Simulation summary

At the r²SCAN on r²SCAN+rVV10 geometries level, an O atom (bonded to Mo, and to Ti of the surface) of intact adsorbed MoOCl4 on clean TiN(100) surface (at a coverage of 0.86/nm²) (remark: partly dissociated, with a bond stretched by over 18%; may be in another magnetic state; may include a change of magnetic state) shows a Bader charge of O (with the core hole, counting its charge) of -0.70 e and an adsorbate's gain of Bader electrons with the core hole (which overstates the charge transfer) of 0.82.
According to r²SCAN+rVV10, Tm-doped polar orthorhombic ZrO2 (Pca2₁) with Tm on 6.25% of cation sites and charge-compensating vacancies on 1.56% of O sites (fully relaxed, one Zr30Tm2O63 special quasirandom structure (SQS), single-domain, x_1 along the long axis and x_3 along P, with P referenced to fluorite) has a clamped-ion piezoelectric constant e33 of 0.61 C/m², an internal-strain part of the piezoelectric constant e33 of -2.08 C/m² and a clamped-ion elastic constant C33 of 417 GPa.
According to PBEsol ΔSCF on r²SCAN+rVV10 geometries, a C atom (in C2H6N; bonded to 3 H and N; one of 2 alike) of the adsorbed product of the step Zr(NMe2)4 → Zr(NMe2)3* + NMe2* on HfO2(-111) (monoclinic, clean surface) (at a coverage of 0.76/nm²) (remark: its lab check passed, but had no case like this; the product may have lower forms) has a core-level C 1s binding energy (from the vacuum level of the adsorbate-free surface, calibrated to one measured line) of 289.91 eV.
At the RPBE level, HBr adsorbed on bare Ru(10-10) (coverage 1.09 per nm², intact) (remark: the same calculation in r2SCAN+rVV10 missed its lab check; at best metastable, as a reacted form is lower in r2SCAN+rVV10) shows an adsorption energy (negative if bound) of -0.15 eV.
According to HSE06, N on O's site next to a vacancy of O in rhombohedral LaAlO3 (R-3c) (in its lowest form at each charge) (remark: rough, as the host's stress is far from linear; the supercell may bias an open shell's anisotropy; not checked against measurements) has a change in formation energy at a hydrostatic volume change of -1.5% (charge 0) of 22 meV, a change in formation energy at a hydrostatic volume change of +1.5% (charge 0) of -26 meV, a change in formation energy at +2% biaxial strain in the (001) plane (charge 0) of -66 meV, a change in formation energy at -1% strain under uniaxial stress along [100] in the most favourable orientation (charge 0) of -32 meV and a change in formation energy at +1% strain under uniaxial stress along [100] in the most favourable orientation (charge 0) of -29 meV.
At the r²SCAN+rVV10 level, the reaction SiCl4(g) + H* → SiCl3* + HCl(g) (exchange with a surface group; the two bonds swap partners) at a surface Sn atom next to Ge on H-covered Ge(001)-2×1 (2.56 nm² cell) shows a length of the new Si-Sn bond in the product of 2.57 Å.
According to r²SCAN with a full core hole, an O atom (neighbours Ga at 1.82 Å (which has 5 O), Zn at 1.95 Å (5 O), In at 2.21 Å (6 O)) in amorphous In-Ga-Zn oxide (In:Ga:Zn = 3:1:1) (defect-free, quenched sample 7, 1 eV broadening, energy scale calibrated to ZnO's measured peak) (remark: not checked against measurements; a learned potential made the glass) has a peak cross-section of the O K-edge absorption (1st of 3 peaks) of 1.16 Mb, a peak cross-section of the O K-edge absorption (2nd of 3 peaks) of 0.64 Mb and a peak cross-section of the O K-edge absorption (3rd of 3 peaks) of 0.67 Mb.
At the r²SCAN+rVV10//rev-vdW-DF2 level, the reaction IrCp(CO)2* → Ir(cyclo[CCHCHCHCH])(CO)2* + H* on Ir(111) precovered with 5.6 CO per nm² (cell cross-section 1.61 nm^2) (remark: the same calculation in rev-vdW-DF2 missed its lab check on clean surfaces' barriers) shows an energy of the transition state relative to the gas-phase reactant of -2.49 eV and an energy of the transition state less that on the clean surface, both relative to the gas of 0.98 eV.
According to r²SCAN-D4/SMD//B3LYP-D4, hydrolysis of the Ga–O bond in the Ga2O3 cluster model GaCl2(H2O)-OGa(OH)2(H2O) by H2O in aqueous solution (extra explicit H2O: 3, medium: pure water, reaction: hydrolysis) (remark: this method missed its lab check; includes the metal's uptake of water; the metal may hold too few waters; forms with a further bridge, which can be much lower, were left out) has a Gibbs energy of the reactant complex relative to the separated reactants (25 °C) of -16.9 kJ/mol, a Gibbs energy of the transition state relative to the separated reactants (Ga-O breaks, 25 °C) of 13.4 kJ/mol and a Gibbs energy of the product complex relative to the separated reactants (25 °C) of -11.2 kJ/mol.
According to rev-vdW-DF2, the band of the Ge-H stretch of GeH bonded to three Si (2 modes per cell) at the reacting site before the step H* + H* → H2(g) (at two top atoms that face each other across a trough (Ge-H and Ge-H)) on Si(110)–H surface (supercell cross-section 1.3 nm²) has a mean length of the stretching bonds of 1.555 Å.
According to r2SCAN, an O atom (bonded to 3 Ga at 1.82 to 1.96 Å) in a-InGaO (In:Ga = 1:5) (non-defective cell, melt-quench realization 3) (remark: such values missed their lab check; a learned potential made the glass) has a quadrupole coupling C_Q of ¹⁷O of 4.99 MHz and a field-gradient asymmetry η of 0.58.
At the r²SCAN+rVV10 level, a freestanding (-111)-oriented monoclinic HfO2 (P21/c) thin film with a thickness of 6 cation layers (2 substitutional In (surface-layer Hf site) and 1 V_O per 44 Å² supercell, clean slab) (remark: not checked against measurements) shows a mean change on doping in the bond vectors of cation layer 1 (counted from the face near the dopants) of 0.40 Å, a mean change on doping in the bond vectors of cation layer 2 (counted from the face near the dopants) of 0.07 Å, a mean change on doping in the bond vectors of cation layer 3 (counted from the face near the dopants) of 0.02 Å, a mean change on doping in the bond vectors of cation layer 4 (counted from the face near the dopants) of 0.01 Å, a mean change on doping in the bond vectors of cation layer 5 (counted from the face near the dopants) of 0.01 Å and a mean change on doping in the bond vectors of cation layer 6 (counted from the face near the dopants) of 0.01 Å.